Computed values

Crystal & System & Theory & Remark & Result \\
\hline
vacant O site near the boundary between Al$_2$O$_3$ and Al$_{0.25}$Ga$_{0.75}$N(0001) & 1.1 Å into amorphous Al$_2$O$_3$ from interface 2 (N face, (000-1), of Al$_{0.25}$Ga$_{0.75}$N), site bonded to 3 Al & HSE06 & one site in one model; a nearby site is lower; a lower state of another sort isn't counted; the defect moves or rebonds away from this site; a lower structure may be missing; this method missed its lab check & Fermi level position above the Al$_{0.25}$Ga$_{0.75}$N VBM where the stable charge state changes between +2 and 0 1.72 eV; CTL (+2/0) depth below the Al$_{0.25}$Ga$_{0.75}$N CBM 1.99 eV; thermodynamic charge-state transition energy (+2/0) measured from the valence band top of amorphous Al$_2$O$_3$ 2.66 eV; trap level (+2/0) below E$_C$ of a-Al$_2$O$_3$ 2.78 eV \\
N vacancy near the Si$_3$N$_4$/polar-Al$_{0.25}$Ga$_{0.75}$N interfaces & 1.8 Å into amorphous Si$_3$N$_4$ from interface 2 (N face, (000-1), of Al$_{0.25}$Ga$_{0.75}$N), site bonded to 3 Si & r2SCAN & one site in one model; the same calculation in HSE06 missed its lab check & Fermi level position above the Al$_{0.25}$Ga$_{0.75}$N VBM where the stable charge state changes between +2 and +1 1.33 eV \\